Computed values

formula; space group; system; method; result
Co2Si; P-62m; -; r2SCAN; net spin moment 0.74 μ_B/atom
Ag3MnF7; Cm; -; HSE06; maximum spin magnetic moment on a single atom 2.917 Bohr magnetons
VWSiC3; P3m1; -; BLYP; electronic density of states near the Fermi level (within about 0.2 eV) 0.463 states/eV per atom
Pb3HgTe4; P-1; P-1 atomic arrangement; PET-OMat-S (machine-learned potential); Debye temperature from elastic wave velocities 132.7 K
Mg3Al3Si2TaO14; P321; -; evGW0@r²SCAN; calculated direct band gap 7.543 eV
C12H4N2Se2; P-1; -; r²SCAN+D3(BJ); atomic volume 12.8 Å^3/atom
TlCu2InCl6; R-3; -2.25% axial strain in the [11-20] direction; PBEsol; "strain energy 0.706 meV/atom; uniaxial stress (+ tensile, − compressive) -0.323 GPa"
Mg3Zn3S4Se2; P3m1; +2% axial strain in the [1-100] direction; r²SCAN50; calculated bandgap energy 5.62 eV
Hf4NiGa; P4/mcc; -; HSE06; calculated bandgap energy 0.00 eV
Ni6Pd2Sn3Sb; Pmm2; -; HSE06; atomic volume 16.0 Å^3/atom
Mg2Zn5S5Se2; Cm; -; HSE06; "calculated direct band gap 3.120 eV; median photon energy of the optical transitions 7.298 eV"
YZnGa; P6_3/mmc; -; BEEF-vdW; electronic density of states near the Fermi level (within about 0.2 eV) 0.460 states/eV per atom
TiRhCoIn; I-4m2; -; PET-OMat-S (machine-learned potential); "isotropic shear modulus μ (Hill approximation) 52.92 GPa; Young's modulus (Voigt–Reuss–Hill average) 143.1 GPa; ν (Hill average) 0.352; polycrystalline longitudinal elastic wave velocity vl 5.098 km s⁻¹; polycrystalline transverse sound velocity 2.436 km s⁻¹; Debye temperature from elastic wave velocities 329.9 K"
BaSrMg2In6; C222; -; r2SCAN; electronic density of states near the Fermi level (within about 0.2 eV) 0.276 states/eV per atom
BeCu3S4; P-43m; -; SevenNet-0 (machine-learned potential); "polycrystalline longitudinal elastic wave velocity vl 5.584 km s⁻¹; polycrystalline transverse sound velocity 2.263 km s⁻¹; Debye temperature from elastic wave velocities 296.9 K"
PdAu5Ag4; Cmmm; -; HSE06; calculated bandgap energy 0.00 eV